Calculated properties

| Formula | Symmetry | System | Theory | Remark | Cleavage energy [J/m2] |
|---|---|---|---|---|---|
| hafnium ditelluride (HfTe2) | P-3m1 | 2D slab, number of layers: 3 | PBE+D3(BJ) | - | 0.55 |
| carbon (C) | R-3m | 2D slab, number of layers: 5 | LDA | - | 0.19 |
| 2H-molybdenum ditelluride | P63/mmc | 2D slab, number of layers: 4 | LDA | - | 0.24 |
| cadmium iodide (CdI2) | R-3m | 2D slab, number of layers: 2 | CHGNet 0.3.0+D3(BJ) (machine-learned potential) | - | 0.22 |
| SnBiSbTe4 | R3m | 2D slab, 1-layer-thick film | LDA | - | 0.34 |
| nickel selenide (NiSe) | P4/nmm | 2D slab, 1-layer-thick film | PBE+D3(BJ) | doubtful | 0.79 |
| Al2SeS | P63mc | sheet, 2 layers | LDA | - | 0.15 |
| NiGaS2Br2 | Pmm2 | 2D slab, 1-layer-thick film | rVV10 | doubtful | 0.32 |
| InGaS2 | R3m | sheet, 1 layer | LDA | - | 0.19 |
| HfZrSn2S8 | Pm | 2D slab, number of layers: 2 | r2SCAN+D3(BJ)-ATM | - | 0.25 |
| zirconium nitride chloride (ZrNCl) | R-3m | 2D slab, 1-layer-thick film | SevenNet-l3i5+D3(BJ) (machine-learned potential) | - | 0.31 |
| α-tin monoxide | - | 2D slab, 1-layer-thick film | vdW-DF-C09 | - | 0.62 |
| TiSnSe4 | C2/m | 2D slab, 1-layer-thick film | PBE+D3(BJ) | - | 0.41 |
| Ge2BiSb3Te8 | Cm | 2D slab, number of layers: 2 | rev-vdW-DF2 | - | 0.38 |
| 3R-molybdenum diselenide | - | 2D slab, number of layers: 4 | PBE+D3(BJ) | - | 0.57 |
| BiSbTe3 | P21/m | sheet, 1 layer | PET-MAD-S 1.6+D3(BJ) (machine-learned potential) | - | 0.33 |
| Bi2InSbTe6 | Pm | sheet, 1 layer | PET-OMAD-S+D3(BJ) (machine-learned potential) | - | 0.75 |
| gallium telluride (GaTe) | R3m | 2D slab, 1-layer-thick film | LDA | doubtful: it includes the strain energy of another functional's geometry | 0.17 |
| InGaSe2 | R3m | 2D slab, number of layers: 3 | LDA | - | 0.17 |
| InPN2 | P3m1 | sheet, 1 layer | PBE+D3(BJ) | - | 0.39 |
| 2H-NbS2 | P63/mmc | sheet, 4 layers | PBE+D3(BJ) | - | 0.55 |
| SnSSe | P21/m | 2D slab, 1-layer-thick film | PBE+D3(BJ) | - | 0.33 |
| lead bromide (PbBr2) | P63mc | 2D slab, 1-layer-thick film | r2SCAN+rVV10 | - | 0.17 |
| TaHfSe4 | P2/m | 2D slab, number of layers: 2 | PBE+D3(BJ) | - | 0.55 |
| ScGaS3 | P3m1 | 2D slab, 1-layer-thick film | PET-OMat-S+D3(BJ) (machine-learned potential) | - | 0.48 |
| In2SeS | Cm | 2D slab, number of layers: 2 | PBE+D3(BJ) | - | 0.30 |
| TaWS4 | Cm | 2D slab, 1-layer-thick film | r2SCAN+rVV10 | - | 0.38 |
| ScSbSe2Te | R3m | sheet, 2 layers | PET-OMat-S+D3(BJ) (machine-learned potential) | - | 0.51 |
| SiSSe | P3m1 | 2D slab, number of layers: 2 | optB86b-vdW | - | 0.37 |
| Sn5S9Se | Cm | 2D slab, 1-layer-thick film | PBE+D3(BJ) | - | 0.33 |
| ScTaS6 | Pm | 2D slab, 1-layer-thick film | rev-vdW-DF2 | - | 0.44 |
| WMoSe4 | Pmma | sheet, 1 layer | PET-MAD-S 1.6+D3(BJ) (machine-learned potential) | - | 0.44 |